DFT results

At the AM05 level, NiRhAl2 in P4/mmm shows a density of states within about 0.2 eV of the Fermi level of 0.540 states/eV per atom and a mean Fermi velocity of 4.842 10⁵ m/s.

At the PET-OMat-S (machine-learned potential) level, Hf2RhCu3 in P4mm (at 4 GPa) shows a lowest optical phonon at the zone centre (negative if imaginary) of 76.61 cm⁻¹.

According to HLE17, CsRb2MnO4 in I-4 (fixed CsRb2ReO4 cell) has a largest spin moment on one atom of 1.772 μB.

According to AK13, SrC2 in C2/m has a computed smallest direct gap of 3.930 eV.